{"compound": "ordered Hf₀.₂Ti₀.₈N", "space_group": "C2/m", "method": "DFT (PBE)", "electronic density of states near the Fermi level (within about 0.4 eV) [states/eV per atom]": 0.395}
{"compound": "Ge₂PbSi₂Sn", "space_group": "P1", "method": "DFT (PBE)", "electronic density of states near the Fermi level (within about 0.4 eV) [states/eV per atom]": 0.223}
{"compound": "Cu₂Sb₂Sr", "space_group": "P4/nmm", "method": "DFT-LDA", "electronic density of states near the Fermi level (within about 0.4 eV) [states/eV per atom]": 0.285}
{"compound": "WAu", "space_group": "Pm-3m", "method": "DFT-LDA", "electronic density of states near the Fermi level (within about 0.4 eV) [states/eV per atom]": 1.177}
{"compound": "gold", "space_group": "Fm3̄m", "method": "DFT (r2SCAN)", "electronic density of states near the Fermi level (within about 0.4 eV) [states/eV per atom]": 0.304, "modulus of rigidity (Hill average) [GPa]": 18.23, "Young's modulus (Voigt–Reuss–Hill average) [GPa]": 52.61, "C11 [GPa]": 168.0, "C12 [GPa]": 146.4, "C44 [GPa]": 25.93, "lab value": "shear modulus 28 GPa (hard), Young's modulus 78.5 GPa (fcc, hard-drawn metal), C11 186 GPa (fcc), C12 166 GPa (single crystal), C44 42 GPa (fcc)"}
{"compound": "TaSn2S5Se", "space_group": "P3m1", "method": "r2SCAN+D3(BJ)", "electronic density of states near the Fermi level (within about 0.4 eV) [states/eV per atom]": 0.215}
{"compound": "Mo₃ReS₈", "space_group": "Pmm2", "method": "GFN1-xTB (tight binding)", "remark": "doubtful: it relaxed to a cell whose proportions differ from the given one's by over 8%", "electronic density of states near the Fermi level (within about 0.4 eV) [states/eV per atom]": 0.273, "modulus of rigidity (Hill average) [GPa]": 19.58, "Young's modulus (Voigt–Reuss–Hill average) [GPa]": 52.15, "ν_H": 0.332}
{"compound": "Pt₂SSe₂Te", "space_group": "P3m1", "method": "PBE+D3(BJ)", "electronic density of states near the Fermi level (within about 0.4 eV) [states/eV per atom]": 0.312, "ΔE_mix vs. P3m1 Pt₂SSe₃ and P3m1 Pt₂STe₃ [meV/atom]": 21.64}
{"compound": "GaSn₃Zr₅", "space_group": "P6₃/mcm", "method": "MS2", "electronic density of states near the Fermi level (within about 0.4 eV) [states/eV per atom]": 0.591}
{"compound": "InSn", "space_group": "Pm3̄m", "system": "Al substituting for In, 1 out of 16", "method": "DFT (r2SCAN)", "remark": "doubtful", "electronic density of states near the Fermi level (within about 0.4 eV) [states/eV per atom]": 0.444}
{"compound": "CHfN₂Zr₂", "space_group": "P3m1", "system": "Sn substituting for Zr (next to 6 N), 1 out of 8", "method": "DFT (PBEsol)", "electronic density of states near the Fermi level (within about 0.4 eV) [states/eV per atom]": 0.296}
{"compound": "Ag₄GaLi₂Zn", "space_group": "P4/mmm", "method": "DFT (PBE)", "remark": "doubtful: the k-mesh, or the interpolation on it, may be too coarse", "electronic density of states near the Fermi level (within about 0.4 eV) [states/eV per atom]": 0.252}
{"compound": "ordered Zr₀.₇₅Ti₀.₂₅N", "space_group": "Pm3̄m", "system": "W substituting for Ti, 1 out of 4", "method": "DFT (PBE)", "remark": "doubtful", "electronic density of states near the Fermi level (within about 0.4 eV) [states/eV per atom]": 0.402}
{"compound": "C14 Mg2Y", "space_group": "P63/mmc", "system": "neutral Mg-on-Y antisite, 36-atom cell", "method": "DFT (PBE)", "electronic density of states near the Fermi level (within about 0.4 eV) [states/eV per atom]": 0.951}
{"compound": "Ti2SiGe", "space_group": "Pmmm", "system": "Al substituting for Si, 12.5% Al", "method": "DFT (PBEsol)", "electronic density of states near the Fermi level (within about 0.4 eV) [states/eV per atom]": 0.668}
{"compound": "Nb₂O₈TiV", "space_group": "Immm", "method": "DFT (PBE)", "electronic density of states near the Fermi level (within about 0.4 eV) [states/eV per atom]": 0.473, "spin polarisation near the Fermi level [%]": 55.26, "maximum local spin moment [μB]": 1.448, "ΔE_mix vs. Cmmm VNbO₄ and Cmmm TiNbO₄ [meV/atom]": -9.633}
{"compound": "rock-salt nickel oxide", "system": "Cu substituting for Ni, with 25% copper", "method": "WC", "remark": "not the ground state", "electronic density of states near the Fermi level (within about 0.4 eV) [states/eV per atom]": 0.884, "spin polarisation near the Fermi level [%]": -13.91, "total spin magnetic moment of the cell [μB]": 1.999, "maximum local spin moment [μB]": 0.545}
{"compound": "CGe₃", "space_group": "P3m1", "method": "DFT (PBEsol)", "electronic density of states near the Fermi level (within about 0.4 eV) [states/eV per atom]": 0.168}
{"compound": "silicon-II", "system": "neutral N interstitial defect, 32-atom simulation cell", "method": "DFT (PBEsol)", "electronic density of states near the Fermi level (within about 0.4 eV) [states/eV per atom]": 0.363}
{"compound": "Ni₅Pt₃Si₈", "space_group": "Pm", "system": "Mn substituting for Ni (site 5 of 5), 1 out of 10", "method": "DFT-LDA", "electronic density of states near the Fermi level (within about 0.4 eV) [states/eV per atom]": 0.313}
{"compound": "IrPdSi2", "space_group": "Pmm2", "method": "optB88-vdW", "electronic density of states near the Fermi level (within about 0.4 eV) [states/eV per atom]": 0.300}
{"compound": "PtRu₃", "space_group": "P6̄m2", "system": "Ag substituting for Ru (site 3 of 4), 16.7% Ag-doped, under -1% (0001) epitaxial strain", "method": "DFT-LDA", "electronic density of states near the Fermi level (within about 0.4 eV) [states/eV per atom]": 1.039}
{"compound": "C₂GeSi₂Sn", "space_group": "P3m1", "method": "DFT (PBE)", "electronic density of states near the Fermi level (within about 0.4 eV) [states/eV per atom]": 0.117}
{"compound": "CuSbSr", "space_group": "P6₃/mmc", "system": "Ge substituting for Sb, 1 out of 8", "method": "DFT (r2SCAN)", "electronic density of states near the Fermi level (within about 0.4 eV) [states/eV per atom]": 0.153}